Calculated properties

compound & system & theory & remark & result \\
\hline
wurtzite GaN alloyed with Mg and Sn at 12.5% and 12.5% of the cation sites, respectively & stress-free, single Ga36Mg6Sn6N48 special quasirandom structure, collective polarization reversal through the hexagonal-BN-like intermediate & DFT-LDA & not checked against measurements & polarization reversal barrier 362.7 meV per formula unit; total energy change on polarization reversal with the dopant configuration frozen -2.2 meV per formula unit; ½ΔP on switching, c-axis component 129.8 μC cm⁻² \\
wurtzite GaN with Li on 2.08% of the cation sites and Ti on 4.17% of the cation sites & stress-free, one quasi-random Ga45Ti2LiN48 cell, lowest unconstrained path found for polarization reversal in 48 formula units & r²SCAN+rVV10 & not checked against measurements & polarization reversal barrier 111.8 meV per formula unit \\